Calculations on the reaction [C4H9S]* + Y(MeCp)3 → MeCp* + [C4H9S]Y(MeCp)2 (Y(MeCp)3 = tris(methylcyclopentadienyl)yttrium) at a full inhibitor layer of butanethiol (bound by BuSH + OH* → C4H9S* + H2O; 3.3 per nm²), less one molecule per cell, on non-crystalline HfO2 with 6.7 surface OH groups per square nanometer (simulation cell cross-section 1.19 nm²) with r2SCAN+rVV10 (remark: not checked against measurements; one patch of a glass that a learned potential made; the separated products may be too high) yield an E(separated products) − E(separated reactants) of 1.83 eV.